Si: the Si(001) surface with 3 Cl added and 2 Si removed, structure e0a314
functional: PBEsol
energy relative to the initial configuration: -0.31 eV

BaBiCoO4 in P2_1/c, #14
functional: r2SCAN+U
formation energy per atom: -1.85 eV atom⁻¹

PdPtCu in P2/m, #10
functional: r²SCAN
formation energy per atom: -0.12 eV atom⁻¹

strained GaInSb2 with ε = +1.5%
functional: golden rule on k·p from HSE with spin-orbit coupling, exact exchange interpolated by composition
radiative coefficient B: 0.261 10⁻¹⁰ cm³/s

Ru: the Ru(0001) surface with 4 Cl added, structure 9f0b18
functional: PBEsol
energy relative to the initial configuration: 0.00 eV

LaYHf2Be5 in P-3m1, #164
functional: r²SCAN
max. atomic moment: 0.19 μ_B
μ0M: 0.00 T
magnitude of the spin polarisation of the Fermi-level density of states: 0.0 %
energy gain of the FM state over the most stable alternative spin configuration: -1.6 meV per magnetic atom

4H-SiC, doped with 10^19.95 cm⁻³ Al, grown at 2200 °C with anion share 1 and 10^−1 bar of hydrogen
functional: HSE06 defect energies in mass action
remark: hydrogen from H2 or its compound with the anion, whichever gives it the lower chemical potential
common logarithm of the number of holes per cubic centimeter: 18.85
supersaturation in energy terms: -0.325 eV

Ca3Al2Si3O12 garnet, gap: HSE06, wavelength: 589, thickness: 500
functional: an independent-particle absorption spectrum (r2SCAN+rVV10, shifted to HSE06's gap)
calculated optical absorption edge minus bandgap: 0.53 eV
RI at 589 nm: 1.72
optical anisotropy Δn (589 nm): 0.000
lab value: refractive index 1.734 (grossular garnet, at 589 nm)

NaHf3Pd5 in P4/nmm
functional: r2SCAN+rVV10
volume per atom: 18.3 Å³/atom

Ba5LaBi3 in Fmmm
functional: PBE
volume per atom: 43.9 Å³/atom

NdMg2Rh (010) surface in Cmcm, #63
functional: PET-MAD, on structures that it relaxed and DFT didn't
remark: on (010), nearest to Mg
N2 dissociation barrier from the adsorbed state, with energies and relaxed structures from a machine-learned interatomic potential: 0.60 eV
N2 dissociation TS energy from a machine-learning potential on structures it optimized: -0.32 eV
dissociative adsorption energy of N2 with fragments on neighboring sites, relaxed and evaluated with a machine-learned potential: -2.59 eV

CsYSe2 in P6_3/mmc, #194
functional: HSE06
calculated E_gap: 2.70 eV